First-principles data

Formula & Case & Method & Remark & Defect level (+2/+1) above E$_{V}$ of a-In$_{2}$O$_{3}$ [eV] \\
\hline
N_O near the a-HfO$_{2}$/a-In$_{2}$O$_{3}$ interface & depth in a-In$_{2}$O$_{3}$ = 0.6 Å, relative to interface 1 & HISS & one site in one model; one charge is only metastable; the glass itself may hold the carrier; includes a wider rearrangement of the stack; the same calculation in HSE06 missed its lab check & 3.06 \\